optB88-vdW predicts that ScAlGeSe [I-4m2, No. 119] has a density of electronic states g(E) within roughly 0.4 eV on either side of the Fermi level of 0.383 states/eV per atom and a Sc2GeSe–Al2GeSe mixing energy (P4/mmm endmembers as reference) of 84.80 meV/atom.
DFT-PBEsol gives LaIrGe [P63/mmc, No. 194] a bulk modulus B0 of 113 GPa.
BEEF-vdW gives ScPd2Cu [I4/mmm, No. 139] a density of electronic states g(E) within roughly 0.2 eV on either side of the Fermi level of 0.323 states/eV per atom and a mean magnitude of the group velocity on the Fermi surface of 6.479 10⁵ m/s.
DD-RSH-CAM predicts that In substituting for Pb in Rb2PbO3 [Pnma] (1 in 4) has a calculated E_LUMO − E_HOMO of 3.939 eV, a net μ_spin per cell of 1 μB and a highest spin moment of any atom of 0.907 μB.
DFT (r2SCAN) predicts that the (11-20) surface plane of ZrIrAs [P-6m2, No. 187] (6.5 Å film) has a calculated band gap of 0.0 eV.
HSE06+D3 gives WMo2Se3Te3 [Cm, No. 8] an average spacing between neighboring layers of 6.917 Å.
optPBE-vdW predicts that Sr3BiO6 [R-3, No. 148] has a ΔHf of -2.2 eV atom⁻¹.
HISS predicts that a neutral Si monovacancy (V_Si) in TiSi [Cmcm, No. 63] (24-atom cell) has a density of electronic states g(E) within roughly 0.4 eV on either side of the Fermi level of 0.429 states/eV per atom.
DFT (r2SCAN) gives Ni5Pt3Si4 [I-42m, No. 121] a polycrystalline transverse sound velocity of 2.224 km s⁻¹ and an elastic Debye temperature θD of 314.6 K.
hybrid DFT (HSE06) predicts that a Nb atom occupying a Hf lattice site (Nb_Hf) (site 1 of 3) in Hf3VN4 [R-3m, No. 166] (5.56% Nb) (remark: doubtful: the cells may differ in a second way, such as a distortion that only some of them made, so their differences needn't come from the stated change) has a density of electronic states g(E) within roughly 0.4 eV on either side of the Fermi level of 0.262 states/eV per atom.
SCAN+rVV10 predicts that the (11-20) surface plane of 4H hexagonal Ag (5.7 Å film) (remark: doubtful: it includes the strain energy of another functional's geometry) has an E_surf of 1.3 J/m2. Experimentally, Ag (Fm-3m) has a mean surface energy of 1.14 J/m² (crystal-vapor).
optB86b-vdW predicts that Ru2CoCuAl2 [P4/mmm, No. 123] has a density of electronic states g(E) within roughly 0.2 eV on either side of the Fermi level of 1.082 states/eV per atom.
hybrid DFT (HSE06) predicts that a (10-11) slab of Mg2LaAs2 (about 10 Å thick (on the ordered crystal's own axes), with P for the outermost As) has a calculated band gap of 0.0 eV.
hybrid DFT (HSE06) gives the (010) surface plane of GeSiCSn [Pmm2, No. 25] (5.6 Å film) a density of electronic states g(E) within roughly 0.2 eV on either side of the Fermi level of 0.310 states/eV per atom.
r²SCAN+rVV10 gives a neutral Se vacancy (site 1 of 3) in TaW3S2Se6 [Pmm2] (24-atom cell) an average nearest-neighbor outward relaxation at the defect site of -0.066 Å and a largest host-atom relaxation distance of 0.098 Å.
DFT (r2SCAN) gives LaBiO4 [C2/c] a ΔHf of -2.2 eV atom⁻¹.
r²SCAN+rVV10 predicts that the (100) surface plane of CoPt3 [I4/mmm, No. 139] (5.7 Å film) (remark: doubtful: it includes the strain energy of another functional's geometry) has an E_surf of 2.4 J/m2.
hybrid DFT (HSE06) predicts that the (10-10) surface of Y3NiCu2Al3 [P-62m] (18.0 Å film) (remark: doubtful: it includes the strain energy of another functional's geometry) has an E_surf of 1.4 J/m2.
r²SCAN+rVV10 gives Pb6SeS2Br6 [C2/m, No. 12] an electron effective mass m* of 0.30 mₑ.
HISS gives KMnCl3 [P-1] a calculated widest gap in the density of states around EF of 6.178 eV, a calculated E_LUMO − E_HOMO of 6.178 eV and a highest spin moment of any atom of 4.484 μB. Experiment gives KMnCl3 (α, Pnma) an ordered moment of 4.6 μB (for Mn).
PBEsol+D3(BJ) predicts that a neutral I monovacancy (V_I) (next to 1 Cl and 1 I) in ICl [Cm, No. 8] (32-atom cell) has a calculated widest gap in the density of states around EF of 1.753 eV and a calculated E_LUMO − E_HOMO of 0.000 eV.
DFT (LDA) predicts that a (111) slab of Y2Ni6B (about 9 Å thick (on the ordered crystal's own axes)) has a density of electronic states g(E) within roughly 0.2 eV on either side of the Fermi level of 0.542 states/eV per atom.
HISS gives the (001) surface of Ca2AgN [Cmcm] (14.6 Å film) (remark: doubtful: it includes the strain energy of another functional's geometry) an E_surf of 0.6 J/m2.
r²SCAN+D3(BJ)-ATM predicts that a two-dimensional (2D) nanosheet of Pt4S3Se5 [Cm, No. 8] (2 layers) (remark: doubtful) has an electron affinity (EA) of 4.3 eV.
DFT (r2SCAN) gives the (110) surface plane of Sc5Pd4Al [P4/mmm, No. 123] (4.6 Å film) a workfunction of 3.5 eV.
EV93 gives Y2ZnIn [P4/mmm, No. 123] a calculated band gap of 0.0 eV.
hybrid DFT (HSE06) gives Zn substituting for Fe in ZrFeCo4 [F-43m] (1 in 4) (remark: doubtful: it includes the strain energy of another functional's geometry) a substitution energy E_sub of -0.2 eV.
HISS gives a (11-20) slab of MgTi3O6 (about 8 Å thick (on the ordered crystal's own axes), with Se for the outermost O) a calculated band gap of 1.1 eV.
DFT (LDA) predicts that a two-dimensional (2D) nanosheet of ZrSnS2Te2 [Pm, No. 6] (1 layer) (remark: doubtful: it includes the strain energy of another functional's geometry) has a ΔHf of -0.7 eV atom⁻¹.
WC predicts that the (010) surface plane of MgCdZn3Te5 [Cm, No. 8] (6.6 Å film) has an electron affinity (EA) of 3.4 eV.
DFT (r2SCAN) predicts that a neutral Zr-on-Au antisite in ZrAuInSn [Pmmm] (32-atom cell, from the pure elements) has a formation energy of 0.5 eV.
hybrid DFT (HSE06) predicts that the (001) surface plane of Mg4YAg [Pmma, No. 51] (22.9 Å film) has a calculated band gap of 0.0 eV.